DFT results

With DFT (r2SCAN), we obtain for an O atom (bonded to 3 Ga; 3.23 Å from the defect) at an O vacancy (charge +2; the missing O was bonded to 3 Ga; nearest metals Ga at 1.9 Å, Ga at 1.9 Å, Ga at 2.0 Å, Ga at 3.1 Å and Ga at 3.2 Å) in amorphous-phase Ga2O3 (remark: not checked against measurements; a learned potential made the glass; without the cell's charged background, about 0.2 eV higher per unit of positive charge; with the core hole its sign may differ) a ΔEB(O 1s, initial state) with respect to the pristine-film O average of 0.28 eV and a ΔEB(O 1s, initial state) with respect to the same site in the defect-free cell of 0.08 eV.